gaseous Rh(OAc)⁺, doublet, cation of: (acetato)rhodium | ωB97X-D3(BJ) | Hirshfeld charge on the Rh atom: 0.88 e | Hirshfeld charge on the acetato ligand: 0.13 e | Hirshfeld spin population on the Rh atom: 0.99 | Hirshfeld spin population on the acetato ligand: 0.01
a-InGaO (In:Ga = 1:2), O atom (bonded to 3 Ga; 2.46 Å from the defect) at an O vacancy (charge 0; the missing O was bonded to 2 In and 2 Ga; nearest metals Ga at 1.8 Å, In at 1.8 Å, Ga at 2.2 Å, In at 2.8 Å and Ga at 3.5 Å) | r2SCAN (remark: such values missed their lab check; a learned potential made the glass; includes a lasting rearrangement of the glass) | quadrupole coupling C_Q of ¹⁷O: 3.38 MHz | field-gradient asymmetry η: 0.13
hexafluorobutadiene adsorbed on 4H-SiC(0001), with one OH on each top Si atom, coverage 1.02 per nm², intact | r²SCAN+rVV10 (remark: an idealized termination) | deformation energy of the surface: 0.01 eV | deformation energy of the adsorbate: 0.06 eV | interaction energy of the deformed adsorbate and surface: -0.58 eV | nonlocal dispersion term of the adsorption energy: -0.35 eV
the reaction cyclo[CH(SiCl2)CHCHCHCH]* → cyclo[CH(SiCl)CHCHCHCH]* + Cl* on Si-terminated IrSi(011) (axes b < a < c) | r²SCAN+rVV10//rev-vdW-DF2 (remark: the same calculation in rev-vdW-DF2 missed its lab check) | activation barrier from the adsorbed reactant: 0.42 eV